Simulation summary

With r²SCAN, we obtain for O interstitial close to the Si(110)/SiO<sub>2</sub> interface (5.7 Å into amorphous SiO<sub>2</sub> from interface 2, bonded to 1 H + 1 O at charge 0 and to 1 H + 1 Si at charge -2) (remark: one site in one model; shallow levels aren't counted; the defect moves or rebonds away from this site) a stable charge state at the Si VBM of 0.00 e and a stable charge state at the Si CBM of -2 e.
With TASK, we obtain for interstitial H near the interfaces of ZrO<sub>2</sub> over SiO<sub>2</sub> on Si(001) (2.7 Å inside a-SiO<sub>2</sub>, from interface 3, the second interface of SiO<sub>2</sub> with ZrO<sub>2</sub>, bonded to 1 O in the +1 charge state and to 1 Si in the -1 state) (remark: one site in one model; shallow levels aren't counted) a stable charge state at the Si VBM of 1 e and a stable charge state at the Si CBM of -1 e.